First-principles data

## MgSe2 (R-3m), biaxial ε∥ = +1.2%, (0001) plane
DFT-HSE06 results
softest optical mode frequency at q = 0 (negative if unstable): 96.37 cm⁻¹

## BaS4Sr3 (P4/mmm), external pressure of 2 GPa
PBEsol+D3(BJ) results
calculated band-gap energy: 2.1 eV

## B4As3P (P-43m)
GFN1-xTB (tight binding) results
cell volume per atom: 13 A^3/atom

## N4NbTiZr2 (Pmm2)
DFT-r2SCAN results
electronic density of states near the Fermi level (within about 0.2 eV): 0.405 states/eV per atom

## Hf3SSe5 (P3m1)
r2SCAN+rVV10 results
orientationally averaged effective hole mass (harmonic average): 0.283 m_0
isotropic shear modulus μ (Hill approximation): 25.21 GPa
aggregate Young's modulus Y (VRH): 61.21 GPa
elastic modulus C11: 130.9 GPa
elastic modulus C12: 25.67 GPa

## Al2B (R-3m)
OFR2 results
cell volume per atom: 13 A^3/atom

## Cl3FRb2V (Immm), uniaxially strained by +1.6% along [001]
DFT-HSE06 results
remark: not the ground state
magnetization M: 0.4 μ_B/atom

## Ag2BC2 (I4/mmm)
DFT-PBEsol results
formation energy per atom: 1.2 eV per atom

## HfSe (P63/mmc)
HISS results
cell volume per atom: 19 A^3/atom

## NbPdGe (I4mm)
DFT-PBEsol results
formation energy per atom: -0.3 eV per atom

## HfSi2GeO8 (Cmm2)
LMBJ results
orientationally averaged effective hole mass (harmonic average): 2.012 m_0

## Cu2GeHgSe2Te2 (Fmm2), biaxial ε∥ = -0.8%, (010) plane
r2SCAN+SOC results
electronic density of states near the Fermi level (within about 0.2 eV): 0.052 states/eV per atom

## ScAuSe2 (R-3m)
BEEF-vdW results
calculated band-gap energy: 0.8 eV

## AgB (P-3m1)
DFT-r2SCAN results
cell volume per atom: 13 A^3/atom

## AlIn3Sb4 (R3m)
DFT-HSE06 results
softest optical mode frequency at q = 0 (negative if unstable): 31.63 cm⁻¹

## Ba2SSe2 (P-1)
PET-OMat-S (machine-learned potential) results
isotropic shear modulus μ (Hill approximation): 16.35 GPa
aggregate Young's modulus Y (VRH): 42.49 GPa
maximum phonon frequency at Γ (simulation cell): 239.6 cm⁻¹
Poisson's ratio (Voigt–Reuss–Hill average): 0.299
longitudinal wave velocity of the polycrystalline aggregate: 3.544 km/s
aggregate shear-wave velocity VS: 1.896 km/s

## Al4O8Sn (C2/m)
DFT-r2SCAN results
orientationally averaged effective hole mass (harmonic average): 3.911 m_0
maximum phonon frequency at Γ (simulation cell): 872.9 cm⁻¹

## Ti2Ru3Al (P4/mmm), +3.6% biaxial strain in the (001) plane, other dimensions held
DFT-r2SCAN results
remark: without LO-TO splitting
top zone-centre optical mode: 350 cm⁻¹

## Sc3PtZn3Si2 (P-62m)
DFT-r2SCAN results
intrinsic resistivity at 300 K: 44 μΩ-cm

## WMo3S6Te2 (P3m1), +1.2% biaxial strain in the (0001) plane
M05 results
calculated band-gap energy: 1.4 eV

## AsCu3Te4 (I-42m)
DFT-PBEsol results
formation energy per atom: 0.0 eV per atom

## Cd4MgSe2Te3 (R3m), external pressure of 6 GPa
PET-OMat-S (machine-learned potential) results
cell volume per atom: 30 A^3/atom

## C5MoSi3Ti (P3m1)
v2-sregTM results
electronic density of states near the Fermi level (within about 0.2 eV): 0.320 states/eV per atom

## ZrAuIn (P-6m2)
WC results
remark: doubtful: the cell's symmetry or starting geometry may have kept it from a lower structure
electronic density of states near the Fermi level (within about 0.4 eV): 0.624 states/eV per atom

## RuZnZr2 (P4/mmm)
DFT-HSE06 results
remark: doubtful
Fermi-surface average of vF: 4.197 10⁵ m/s

## Hg5SSeTe3 (R3m), uniaxially strained by +1% along [0001]
r2SCAN+SOC results
remark: doubtful: the gap is so narrow that the bands may be crossed or inverted
calculated minimum vertical band gap: 0.053 eV

## LiS7Se (Cm)
HSE06+D3(BJ) results
formation energy per atom: -0.2 eV per atom

## BaSr2CaO4 (Cmmm), -0.8% biaxial strain in the (001) plane
B3LYP results
calculated minimum vertical band gap: 4.706 eV

## Ag2AsO6V (P-1)
DFT-r2SCAN results
remark: without LO-TO splitting
top zone-centre optical mode: 951 cm⁻¹

## CdCN2 (cadmium carbodiimide) (R-3m), biaxial ε∥ = +0.8%, (11-20) plane
SevenNet-l3i5+D3(BJ) (machine-learned potential) results
strain-induced change in total energy: 0.837 meV per atom
mean in-plane stress (negative in compression): 1.252 GPa

## In6S2Se2Te5 (C2/m)
rVV10 results
softest optical mode frequency at q = 0 (negative if unstable): -41.65 cm⁻¹

## Sc2HfRu2 (P-3m1)
MACE-MPA-0 (machine-learned potential) results
elastic modulus C44: 64.46 GPa
Poisson's ratio (Voigt–Reuss–Hill average): 0.335
longitudinal wave velocity of the polycrystalline aggregate: 4.487 km/s
aggregate shear-wave velocity VS: 2.235 km/s
Debye temperature from elastic constants: 276.3 K